formula & symmetry & method & heat of formation [eV per atom] \\
\hline
Sc6Nb3C8 & P-31m, No. 162 & r2SCAN meta-GGA & -0.69 \\
alpha-PdBi2 & C2/m & r2SCAN meta-GGA & -0.20 \\
Ba(PF6)2 & P-4m2 & HSE06+D3 & -3.07 \\
KHg4InGa4Se6S6 & P1, No. 1 & r2SCAN meta-GGA & -0.65 \\